According to r²SCAN+U and HSE06, orthorhombic erbium manganese oxide (ErMnO₃) (space group No. 62) has a highest polar LO phonon frequency of 709 cm⁻¹.
At the DFT (r2SCAN) level, rhombohedral lithium niobium fluoride (LiNbF₆) (space group No. 148) shows a highest polar LO phonon frequency of 716 cm⁻¹.
According to r²SCAN and HSE06, monoclinic zinc manganese palladium oxide (Zn₂MnPd₂O₈) (space group No. 12) has a highest polar LO phonon frequency of 710 cm⁻¹.
At the r²SCAN and HSE06 level, CCTO (CaCu₃Ti₄O₁₂) shows a highest polar LO phonon frequency of 784 cm⁻¹.